DFT results

r²SCAN0 gives BaScGeF in P4/nmm a calculated band gap E_g of 2.23 eV.
DFT (PBEsol) predicts that Fe₂In₃ in P3̄m1 ((0001) biaxial strain, ε = -1%) has a strain perpendicular to the (0001) plane of 0.419 %.
DFT (r2SCAN) predicts that In₃B₃PSb₅ in Pmm2 has a density of states within about 0.4 eV of the Fermi energy of 0.304 states/eV per atom.
HISS+SOC predicts that Xe in Im3̄m has a calculated lowest direct band-gap energy E_dir of 7.382 eV. When Xe (fcc, Fm-3m) is measured, the band gap is 9.3 eV.